First-principles data

TiMn₂Na₂S₆ (C2/m, no. 12) by r²SCAN => heat of formation -1.24 eV per atom
V3WMo (C2/m) by r²SCAN => heat of formation -0.09 eV per atom
NpNa₂Cs₂S₄ (C2/m, no. 12) by r2SCAN+rVV10 => heat of formation -1.55 eV per atom
ZnPt₃Mn (C2/c, no. 15) by r²SCAN => heat of formation -0.54 eV per atom
TiPdCd (P4/nmm) by r²SCAN => heat of formation -0.42 eV per atom
Cs3SnPSe7 (P-1) by r2SCAN+rVV10 => heat of formation -0.86 eV per atom
Mo₃V₃Ge₂ (R32, no. 155) by r²SCAN => heat of formation -0.36 eV per atom
Sn₅In₁₄S₂₆ (Cm, no. 8) by r²SCAN => heat of formation -0.68 eV per atom